monoclinic ZrO2 with a (210) twin boundary / r2SCAN meta-GGA (remark: not checked against measurements) / GB energy: 1.668 J/m2 / boundary excess volume Vxs per unit area: 0.16 angstrom
(11-24)[1-100] STGB in hcp Os / RPBE (remark: the same calculation in r2SCAN missed its lab check) / GB energy: 2.238 J/m2
Σ3 asymmetric tilt grain boundary joining (110) and (114) planes about a [1-10] tilt axis in CsCl-type IrAl / r2SCAN meta-GGA (remark: not checked against measurements) / GB energy: 1.293 J/m2 / boundary excess volume Vxs per unit area: 0.48 angstrom
the Σ3 (110)/(114)[1-10] asymmetric tilt grain boundary in rock-salt TiC / DFT (PBEsol) (remark: not checked against measurements; may depend on the cell's size) / GB energy: 1.778 J/m2
Σ11 (441)/(-2-25)[1-10] asymmetric tilt grain boundary in fcc Ag / r2SCAN meta-GGA (remark: this method missed its lab check; a lower structure may exist; may depend on the cell's size) / GB energy: 0.423 J/m2 / Vxs/A: 0.21 angstrom
Σ3 [1-10] (77-8)_1/(-1-14)_2 asymmetric tilt boundary in a bcc W bicrystal / DFT (PBEsol) (remark: the same calculation in r2SCAN missed its lab check) / GB energy: 1.199 J/m2
the Σ3 (55-7)/(-1-13)[1-10] asymmetric tilt grain boundary in fcc Al / DFT (PBEsol) (remark: the same calculation in r2SCAN missed its lab check; a lower structure may exist) / GB energy: 0.420 J/m2
monoclinic HfO2 with a (211) twin boundary / r2SCAN meta-GGA (remark: not checked against measurements; may depend on the cell's size) / GB energy: 1.622 J/m2 / boundary excess volume Vxs per unit area: 0.12 angstrom
Σ11 (332)[1-10] symmetric tilt grain boundary in rock-salt TaC / r2SCAN meta-GGA (remark: not checked against measurements; a lower structure may exist) / GB energy: 2.079 J/m2 / Vxs/A: 0.17 angstrom
asymmetric 41.0° grain boundary (1 -11 7)/(3 -3 1) (Σ57) in bcc Mo / RPBE (remark: not checked against measurements) / GB energy: 2.05 J/m2
Σ9(771)/(-5-57)[1-10] asymmetric tilt grain boundary of fcc rhodium / RPBE (remark: the same calculation in r2SCAN missed its lab check) / GB energy: 1.163 J/m2
the (31-43) twin boundary in hcp Hf / r2SCAN meta-GGA (remark: this method missed its lab check; may depend on the cell's size) / GB energy: 0.919 J/m2 / Vxs/A: 0.18 angstrom
Σ3 (112)[1-10] symmetric tilt grain boundary in rock-salt TiN / DFT (PBEsol) (remark: not checked against measurements) / GB energy: 2.460 J/m2
Σ99 (557)[1-10] symmetric tilt grain boundary in diamond-cubic Ge / r2SCAN meta-GGA (remark: not checked against measurements; a lower structure may exist; may depend on the cell's size) / GB energy: 0.416 J/m2 / boundary excess volume Vxs per unit area: 0.26 angstrom
Σ17(223)[1-10] STGB in rocksalt HfN / DFT (PBEsol) (remark: not checked against measurements; a lower structure may exist; may depend on the cell's size) / GB energy: 1.978 J/m2
Σ5 (310)[001] symmetric tilt grain boundary in rutile SnO2 / HSE06 hybrid DFT (remark: not checked against measurements) / GB energy: 1.179 J/m2
Σ15 (5-12)[11-2] symmetric tilt grain boundary in rock-salt MgO / HSE06 hybrid DFT (remark: not checked against measurements) / GB energy: 2.219 J/m2
(11-20) twin boundary in TaN of WC structure type / RPBE (remark: not checked against measurements) / GB energy: 0.740 J/m2
Σ = 5 (210)/[001] symmetric tilt grain boundary of FCC Au / r2SCAN meta-GGA (remark: this method missed its lab check) / GB energy: 0.393 J/m2 / Vxs/A: 0.35 angstrom
Σ51 (772)[1-10] symmetric tilt grain boundary in bcc Nb / r2SCAN meta-GGA (remark: this method missed its lab check) / GB energy: 1.056 J/m2 / Vxs/A: 0.10 angstrom
Σ3 (10-10) twin boundary in corundum Al2O3 / r2SCAN meta-GGA (remark: not checked against measurements) / GB energy: 0.285 J/m2 / boundary excess volume Vxs per unit area: 0.04 angstrom
the (023) twin boundary in C54 TiSi2, with a the shortest axis and c the longest / DFT (PBEsol) (remark: not checked against measurements) / GB energy: 1.674 J/m2
Σ99 (7 7 10)[1-10] symmetric tilt grain boundary in bcc Ta / RPBE (remark: the same calculation in r2SCAN missed its lab check; may depend on the cell's size) / GB energy: 1.202 J/m2
the Σ9 (114)[1-10] symmetric tilt grain boundary in fcc Ir / r2SCAN meta-GGA (remark: this method missed its lab check; a lower structure may exist) / GB energy: 1.63 J/m2 / Vxs/A: 0.31 angstrom
Σ5(430)/(100)[001] asymmetric tilt GB in fcc Cu / DFT (PBEsol) (remark: the same calculation in r2SCAN missed its lab check) / GB energy: 1.058 J/m2
(33-67)[1-100] STGB in hcp Ru / DFT (PBEsol) (remark: the same calculation in r2SCAN missed its lab check) / GB energy: 1.946 J/m2
the (11-24)[1-100] symmetric tilt grain boundary in hcp Ti / r2SCAN meta-GGA (remark: this method missed its lab check) / GB energy: 0.407 J/m2 / Vxs/A: 0.16 angstrom
Σ17 (223) twin boundary in B20 CoSi / r2SCAN meta-GGA (remark: not checked against measurements; r2SCAN probably overstates its magnetism; a lower structure may exist) / GB energy: 1.492 J/m2 / boundary excess volume Vxs per unit area: 0.35 angstrom
the (213) twin boundary in β-Sn / DFT (PBEsol) (remark: the same calculation in r2SCAN missed its lab check; a lower structure may exist; may depend on the cell's size; sensitive to the k-points) / GB energy: 0.272 J/m2
the (10-11) twin boundary in WC-type MoP / DFT (PBEsol) (remark: not checked against measurements) / GB energy: 0.882 J/m2
asymmetric (-7 -4 5)/(-8 -1 -5) grain boundary with 78° misorientation in θ-CuAl2 / RPBE (remark: not checked against measurements; sensitive to the k-points) / GB energy: 0.44 J/m2
asymmetric 52.2° grain boundary (3 -4 0)/(2 -11 10) (Σ75) in L12 Al3Sc / r2SCAN meta-GGA (remark: not checked against measurements) / GB energy: 1.17 J/m2